Relaxed structures from a DFT study of GaAlAs2 (P-4m2) with C on 3.12% of the Ga sites (3.4×10²⁰ cm⁻³); ordered alloy, periodic array of neutral dopants, at the undoped r2SCAN lattice

They can include metastable forms, forms that only their symmetry keeps from distorting, and reference structures, such as a clean host or a free molecule. Many lattices were held, and may come from another functional.

A doped cell (32 Al, 64 As, 1 C and 31 Ga atoms), relaxed in r2SCAN on the undoped crystal's lattice:
128
Lattice="8.0284 8.0284 11.3381 8.0284 -8.0284 -11.3381 -8.0284 8.0284 -11.3381" pbc="T T T"
As 2.006 0 -18.426
Ga 0 0 -17.003
As 4.012 -2.007 -15.584
As 0 2.01 -15.585
As 4.012 2.007 -15.584
Al 2.006 -2.007 -14.171
Al -2.006 2.007 -14.171
Al 2.006 2.007 -14.171
As 6.018 -4.013 -12.763
As 2.006 0 -12.76
As 6.02 0 -12.759
As -2.007 4.016 -12.762
As 2.007 4.016 -12.762
As 6.018 4.013 -12.763
Ga 4.013 -4.013 -11.338
Ga 0 0 -11.338
Ga 4.013 0 -11.337
Ga 8.028 0 -11.333
Ga -4.013 4.013 -11.338
Ga 0 4.013 -11.339
Ga 4.013 4.013 -11.338
Ga -4.095 8.028 -11.323
Ga 4.095 8.028 -11.323
As 8.028 -6.261 -10.086
As 8.028 6.262 -10.086
As 4.016 -2.007 -9.914
As 8.028 -2.049 -9.925
As 0 2.006 -9.916
As 4.016 2.007 -9.914
As 8.028 2.049 -9.925
As -4.013 6.018 -9.913
As 0 6.02 -9.917
As 4.013 6.018 -9.913
Al -6.051 6.07 -8.557
Al 6.051 6.07 -8.557
Al -6.051 9.987 -8.557
Al 6.051 9.987 -8.557
Al 2.007 -2.006 -8.505
Al 6.028 -2.016 -8.505
Al 10.029 -2.016 -8.505
Al -2.007 2.006 -8.505
Al 2.007 2.006 -8.505
Al 6.028 2.016 -8.505
Al 10.029 2.016 -8.505
Al -2.005 6.022 -8.501
Al 2.005 6.022 -8.501
Al -2.005 10.035 -8.501
Al 2.005 10.035 -8.501
As 6.037 -4.042 -7.12
As 10.02 -4.042 -7.12
As 2.01 0 -7.091
As 6.022 0 -7.094
As 10.034 0 -7.094
As -2.007 4.013 -7.093
As 2.007 4.012 -7.093
As 6.037 4.042 -7.12
As 10.02 4.042 -7.12
As -2.007 8.028 -7.091
As 2.007 8.028 -7.091
As 6.022 8.028 -7.088
Ga 4.016 -4.012 -5.669
Ga 8.028 -4.014 -5.677
Ga 12.04 -4.012 -5.669
Ga 0 0 -5.673
Ga 4.014 0 -5.661
Ga 8.028 0 -5.669
Ga 12.043 0 -5.661
Ga 0 4.016 -5.67
Ga 4.016 4.012 -5.669
Ga 8.028 4.014 -5.677
Ga 12.041 4.012 -5.669
Ga -4.012 8.028 -5.668
Ga 0 8.028 -5.669
Ga 4.012 8.028 -5.668
As 3.986 -1.991 -4.218
As 8.028 -2.006 -4.244
As 12.071 -1.991 -4.218
As 0 2.006 -4.25
As 3.986 1.991 -4.218
As 8.028 2.006 -4.244
As 12.071 1.991 -4.218
As 0 6.022 -4.247
As 4.016 6.021 -4.246
As 8.028 6.018 -4.247
As 0 10.035 -4.247
As 4.016 10.036 -4.246
Al 6.013 -2.001 -2.833
Al 10.044 -2.001 -2.833
Al -1.959 1.977 -2.781
Al 1.959 1.977 -2.781
Al 6.013 2.001 -2.833
Al 10.044 2.001 -2.833
Al -2.006 6.024 -2.837
Al 2.006 6.024 -2.837
Al 6.022 6.021 -2.833
Al -2.006 10.033 -2.837
Al 2.006 10.033 -2.837
Al -1.959 14.079 -2.781
Al 1.959 14.079 -2.781
As 5.98 0 -1.413
As 10.077 0 -1.413
As 2.01 4.015 -1.425
As 6.021 4.012 -1.424
As 10.036 4.012 -1.424
As 2.008 8.028 -1.421
As 6.022 8.028 -1.422
As 2.01 12.042 -1.425
As 1.767 0 -1.252
As 14.29 0 -1.252
C 0 0 0
Ga 8.028 0 -0.005
Ga 0 3.934 -0.015
Ga 4.015 4.015 0
Ga 8.028 4.015 -0.001
Ga 4.015 8.028 0.001
Ga 0 12.123 -0.015
As 4.015 2.01 1.425
As 8.028 2.008 1.421
As 12.042 2.01 1.425
As 4.012 6.021 1.424
As 8.028 6.022 1.422
As 4.012 10.036 1.424
Al 6.021 6.022 2.833
As 6.021 4.016 4.246
As 10.036 4.016 4.246
As 6.018 8.028 4.247
Ga 8.028 4.012 5.668
As 8.028 6.022 7.088
